Compound & Symmetry & Theory & Permittivity at 633 nm (ε1) & Permittivity at 633 nm (ε2) \\
\hline
Ba$_{4}$Mg$_{6}$F$_{19}$ & I23 & r2SCAN meta-GGA & 1.4 & 0.68 \\
SrMgZn$_{10}$ & Pmmm & r2SCAN meta-GGA & -11 & 25 \\